Simulation summary

formula	space group	case	measured	method	result
ScInO$_{3}$	No. 161	-	-	SevenNet-l3i5 (machine-learned potential)	formation enthalpy -2.5 eV/atom
Sc$_{2}$TaNbSe$_{6}$	No. 146	+3% biaxial strain in the (0001) plane	-	SevenNet-0 (machine-learned potential)	V/N 24 A^3/atom
CoNi$_{2}$Cu$_{4}$	No. 44	+2.25% uniaxial strain along [010], other dimensions held	-	DFT-PBE	⟨d$_{NN}$⟩ 2.481 angstrom; shortest bond length from Co to its first coordination sphere 2.466 angstrom; longest Co bond length in the first coordination shell 2.583 angstrom
Pd$_{3}$Ni$_{3}$Mn$_{2}$N$_{2}$	No. 99	-	-	MACE-MPA-0 (machine-learned potential)	isotropic shear modulus μ (Hill approximation) 52.13 GPa; polycrystalline Young's modulus (Hill) 141.0 GPa; elastic tensor component C$_{11}$ 268.6 GPa; elastic tensor component C$_{12}$ 107.7 GPa; elastic tensor component C$_{13}$ 115.7 GPa; elastic tensor component C$_{33}$ 219.9 GPa
Ga$_{3}$AlO$_{6}$	No. 8	-1% uniaxial strain along [010]	-	PET-OMat-S+D3(BJ) (machine-learned potential)	V/N 10 A^3/atom
IrCo2	C2/c	-	-	DFT-PBEsol	magnetization M 1.1 μB/atom
HfTiN	No. 65	-1% biaxial strain in the (100) plane	-	optB88-vdW	electronic DOS in a window of about ±0.2 eV centered on the Fermi energy 0.465 states/eV per atom; strain energy 3.866 meV per atom; average in-plane stress (σ$_{xx}$ + σ$_{yy}$)/2 (tensile > 0) -4.745 GPa
cubic TaC	-	-	-	DFT (LDA)	electronic DOS in a window of about ±0.2 eV centered on the Fermi energy 0.301 states/eV per atom; Fermi-surface average of v$_{F}$ 9.840 10⁵ m/s
Ag$_{3}$Cu$_{3}$Sn$_{2}$	No. 6	+2% uniaxial strain along [001]	-	DFT-PBEsol	V/N 16 A^3/atom
rutile HfO$_{2}$	-	-0.8% biaxial strain in the (001) plane	-	CHGNet 0.3.0 (machine-learned potential)	strain energy 1.612 meV per atom; average in-plane stress (σ$_{xx}$ + σ$_{yy}$)/2 (tensile > 0) -2.531 GPa
BaSrTi2O6	Fm-3m	-	-	DFT-PBEsol	formation enthalpy -3.2 eV/atom
L12 PdAu$_{3}$	No. 221	-	-	MACE-MPA-0 (machine-learned potential)	V/N 17 A^3/atom
InGaSb2	P3m1	-	-	DFT-PBE	frequency of the lowest Γ-point optical mode (negative values denote imaginary frequencies) 28.45 cm^-1
SnPtSe$_{4}$	No. 164	+0.75% biaxial strain in the (0001) plane	-	rVV10	electronic DOS in a window of about ±0.2 eV centered on the Fermi energy 0.202 states/eV per atom; strain energy 0.928 meV per atom; average in-plane stress (σ$_{xx}$ + σ$_{yy}$)/2 (tensile > 0) 0.809 GPa
Sc3In2AlN6	C2/m	-	-	GLLB-SC	calculated smallest valence-to-conduction band gap at the same k-point 3.720 eV
ScGaN$_{2}$	No. 166	-	-	DFT-PBEsol	ΔE relative to the P4/mmm configuration -58.31 meV per atom
TiNbVN3	Imm2	-1.5% uniaxial strain along [100]	-	SevenNet-l3i5 (machine-learned potential)	strain energy 1.943 meV per atom; uniaxial stress (+ tensile, − compressive) -4.243 GPa
YInF$_{6}$	No. 123	-0.75% biaxial strain in the (110) plane	-	r2SCAN+SOC	CBM effective mass 0.59 m_e
Hf$_{5}$NbCN$_{5}$	No. 156	at 16 GPa	-	DFT-PBE	unit-cell parameter a 3.160 angstrom; length of lattice vector c 15.41 angstrom; density ρ 13.30 g cm⁻³; ⟨d$_{NN}$⟩ 2.223 angstrom; shortest bond length from Nb to its first coordination sphere 2.215 angstrom; longest Nb bond length in the first coordination shell 2.218 angstrom
wurtzite CdSe	No. 186	-	electron mass = 0.13 m_e (mean value)	DFT-PBE	CBM effective mass 0.06 m_e
YO	No. 216	+1% biaxial strain in the (110) plane	-	DFT-PBEsol	V/N 18 A^3/atom
Ta$_{7}$W	No. 229	-	-	MACE-MPA-0 (machine-learned potential)	frequency of the lowest Γ-point optical mode (negative values denote imaginary frequencies) 89.31 cm^-1
TaVC2	P-6m2	at 3 GPa	-	DFT-PBEsol	V/N 10 A^3/atom
Ge$_{2}$Sn	No. 139	-	-	DFT (LDA)	electronic DOS in a window of about ±0.2 eV centered on the Fermi energy 0.539 states/eV per atom